With r²SCAN, we obtain for Ba2PdTaO6 (barium palladium tantalum oxide) in Fm-3m, no. 225 a states at the Fermi level of 0.13 per eV per atom.

With r²SCAN+rVV10, we obtain for K3TlU2Se6 (potassium thallium uranium selenide) in C2/m, no. 12 an electrons per atom (filled shells, U 5f) of 2.9, a band centre from the valence band top (filled shells, U 5f) of -0.70 eV, an electrons per atom (filled shells, Se 4p) of 4.6 and a band centre from the valence band top (filled shells, Se 4p) of -2.25 eV.

Calculations on Li3NpV2S6 (lithium neptunium vanadium sulfide) in C2/m, no. 12 with r²SCAN yield an electron effective mass of 25.00 electron masses.

Calculations on the 99Ru Mössbauer parameters of Sr6Ru3O14 (strontium ruthenium oxide) in P3, no. 143 with r²SCAN yield a mean isomer shift against Ru metal of 0.18 mm/s.